First-principles data

Within LAK on r2SCAN geometries, an H atom (neighbours Zn at 1.89 Å (which has 3 O), In at 2.12 Å (4 O), In at 2.16 Å (4 O), In at 2.17 Å (5 O); nearest O at 2.60 and 2.63 Å) at an O vacancy holding one H (charge 0; as H on metal; the missing O was bonded to 3 In and 1 Zn; nearest metals Zn at 1.8 Å, In at 1.9 Å, In at 2.3 Å, In at 2.3 Å and Ga at 3.5 Å) in amorphous InGaZnO4 (remark: a learned potential made the glass; it may ionize in a larger cell; this form is never the stable one in HSE06) is found to have a net s spin on the atom (in its PAW sphere) of 0.027 electrons.